Calculated properties

When tetragonal IrWO4 (space group I41md, #109) is calculated with TM (remark: doubtful: the cell and its end members may not have kept one structure), the energy of mixing ΔE_mix (reference states: IrO2 and WO2, both in space group P42/mnm) is 15.04 meV per atom.